DFT results

amorphous InGaZnO4 surface with OH at an areal density of 6.9 nm⁻², surface Ga atom (bonded to 4 O, and to F of the adsorbate; 1.1 Å below the adsorbate-free surface's top heavy atom) beside the adsorbed product of the step O-H* + WF6 → O-WF5* + HF, coverage 0.86 per nm² by PBEsol ΔSCF on r²SCAN+rVV10 geometries (remark: its lab check passed, but had no case like this; one small patch, and a learned potential made the glass; the surface is metastable, as it has a lower form; its calibration, in a metal, may not carry over; the product may have lower forms) -> Ga 2p3/2 core ionization energy (relative to the vacuum level of the surface with no adsorbate, calibrated using one experimental peak) 1122.21 eV
pristine CoSi2(111) terminated by a complete Si–Co–Si triple layer, surface Co atom (bonded to 7 Si, and to C of the adsorbate; 0.3 Å below the adsorbate-free surface's top heavy atom) beside reacted Mo(CO)6 (split into C5MoO5 (on Co and Si) and CO (on Co)), coverage 0.91 per nm² by RPBE ΔSCF on r²SCAN+rVV10 geometries (remark: its lab check passed, but had no case like this; its calibration, in a metal, may not carry over; other products may be lower) -> Co 2p3/2 core-electron binding energy (CEBE) from E_F on a scale anchored to one measured line 779.10 eV
W (Im-3m), freestanding 1.12-nm-thick (110)-oriented thin film, 5 atomic layers, 300 K, current along [1-1-1] by PBEsol on rescaled r²SCAN geometries (remark: not checked against measurements) -> ballistic conductance per unit width at E − E_F = -0.2 eV 16.3 G₀/nm, ballistic conductance per unit width at E − E_F = -0.1 eV 16.6 G₀/nm, ballistic conductance per unit width at E − E_F = +0.1 eV 19.4 G₀/nm, ballistic conductance per unit width at E − E_F = +0.2 eV 20.7 G₀/nm
wurtzite AlN, hydrogen-scandium pair (H_i–Sc_Al), charge +1, Cs symmetry, local vibrational mode: the highest of 3, mainly a stretch of N-H by PBEsol at r²SCAN's lattice -> wave number within the harmonic approximation 3074 cm-1
reaction Ru(EtCp)2(g) + 1/2 [Al(N(CH3)2)3]2(g) → RuAl(s) + 47/20 cyclo[C(CHCH3)CHCHCHCH](g) + 11/20 CH3NCH2(g) + 49/20 HCN(g) + 6 H2(g) by r²SCAN+rVV10//rev-vdW-DF2 (remark: this method missed its lab check, putting depositions too far uphill) -> reaction energy (electronic) 10.75 eV, ΔG_rxn (200 °C, each gas at 1 bar) 2.19 eV, ΔG_rxn (300 °C, each gas at 1 bar) 0.74 eV, ΔG_rxn (400 °C, each gas at 1 bar) -0.72 eV
[Pd(OH)4]²⁻ dissolved in water, square planar, singlet by ωB97M-V/SMD//B3LYP-D4 with 12 explicit outer waters -> mean total outer-water charge ⟨Q_IAO⟩ -0.80 e
amorphous indium zinc oxide with an atomic In:Zn ratio of 1:5, O atom (bonded to 1 In and 3 Zn; 3.32 Å from the defect) at an O vacancy (charge 0; the missing O was bonded to 4 Zn; nearest metals Zn at 1.5 Å, Zn at 1.8 Å, Zn at 2.0 Å, Zn at 2.4 Å and Zn at 3.2 Å) by LAK on r²SCAN geometries (remark: such values missed their lab check; a learned potential made the glass) -> ¹⁷O quadrupole coupling constant (C_Q) -2.14 MHz
Cu adatom on free-standing monolayer 2H-WSe2 by r²SCAN+rVV10 (remark: not checked against measurements) -> ΔH_f(q = 0) vs fcc Cu 2.81 eV